Simulation summary

compound	space group	method	remark	formation enthalpy [eV atom⁻¹]
tetragonal AgCuIn8Ni2	P422, No. 89	rVV10	doubtful: it includes the strain energy of another functional's geometry	-0.02